Computed values

CaLa2Cu2O6 (I4/mmm), (101) surface, 3.7 Å film by HSE → theoretical band gap 0.00 eV
HfN (P63/mmc), (10-10) surface, 8.1 Å film by GGA-PBEsol → work function 3.81 eV [expt.: HfN (Fm-3m): work function = 3.7 eV]
Ta2W3 (P4/mmm, #123), vanadium substituting for W (site 3 of 4), 1 in 24 by r²SCAN+SOC → density of states within about 0.4 eV of the Fermi level 0.638 states/eV per atom
Gd2GeO5 (P2_1/c, #14) by GGA-PBEsol → largest spin moment on one atom 6.866 μB
Pt4S2Se3Te3, Sb substituting for Te (site 1 of 3) in a sheet, 1 in 6 by r²SCAN+D3(BJ) → substitution energy 0.04 eV
PuZn2 (Fd-3m, #227) by GGA-PBEsol → net magnetic moment 1.79 μB per atom
NiSb2 (Pa-3, #205) by r²SCAN → lattice constant a 6.273 Å, density 8.132 g/cm³, mean distance to the nearest neighbour 2.590 Å, shortest distance between two atoms 2.590 Å [expt.: NiSb2 (marcasite, Pnnm): density = 7.979 g/cm³ (298 K)]
CrPd5Au6 (Immm), (001) surface, 17.9 Å film by optPBE-vdW (remark: not the ground state) → work function 5.40 eV
Ti3CrN4 (Pmmm, #47), neutral vacancy on the Ti sublattice (VTi) (site 2 of 2), 32-atom cell by HSE → density of states within about 0.4 eV of the Fermi level 0.237 states/eV per atom, spin polarisation near the Fermi level -23.11 %, net spin moment of the cell 10.37 μB, largest spin moment on one atom 2.488 μB
Ba4As (R-3m, #166), La substituting for Ba (LaBa) (12-fold site), 1 in 28 by HSE → substitution energy 1.13 eV
Bi4Se7S (Cm) by HSE06+D3 → volume 27.5 Å³ per atom
TaMnGe (P-62m) by HSE → density of states within about 0.2 eV of the Fermi level 0.342 states/eV per atom, spin polarisation near the Fermi level 24.90 %, largest spin moment on one atom 3.547 μB
NiCo (P2/m, #10) by GGA-PBEsol → formation energy 0.00 eV per atom
Li3AlGa2S6 (Cm, #8) by LDA → formation energy -1.10 eV per atom
MnCo3Ni3 (P6_3/m, #176) by r²SCAN → density of states within about 0.4 eV of the Fermi level 0.857 states/eV per atom, spin polarisation near the Fermi level -61.34 %, largest spin moment on one atom 3.466 μB
Co2Pt, (110) film, about 7 Å thick ({100} on the underlying cubic axes) by GGA-PBEsol → lattice constant a 3.720 Å, lattice constant b 10.52 Å, mean distance to the nearest neighbour 2.399 Å, height between the outermost atoms 5.657 Å
Sc6InN7 (R-3) by LMBJ → theoretical widest gap near the Fermi level 1.652 eV, theoretical gap between filled and empty levels 1.652 eV
Rh3PtAl4 (P4/mmm), (110) surface, 6.2 Å film by r²SCAN+SOC → work function 4.87 eV
Sr2TeH2 (I4/mmm, #139) by GGA-PBEsol → bulk modulus 39 GPa
Cs2NaFeCl6 double perovskite (Fm-3m), (110) surface, 10.9 Å film by HISS → ionization potential 8.02 eV
Cr3Se4 (P-1), V substituting for Cr (site 1 of 2), 1 in 12 by vdW-DF → density of states within about 0.4 eV of the Fermi level 0.374 states/eV per atom, spin polarisation near the Fermi level 0.12 %, net spin moment of the cell 0.916 μB, largest spin moment on one atom 3.512 μB
ordered Si0.5Ge0.125Sn0.375 (Cmm2, #35), neutral vacancy on the Si sublattice (VSi) (next to 1 Ge, 2 Si and 1 Sn), 32-atom cell by mBEEF → density of states within about 0.4 eV of the Fermi level 0.200 states/eV per atom
TiNb3C2P2 (P3m1, #156) by r²SCAN → lattice constant a 3.277 Å, lattice constant c 11.51 Å
Mg2HfSnO6 (R3), neutral Hf-on-Sn antisite, 40-atom cell by HSE → mean outward shift of the defect site's first shell of neighbours 0.014 Å, largest shift of a host atom 0.020 Å